Fe2V3O8 in Cmc21 by HSE → computed band gap 1.72 eV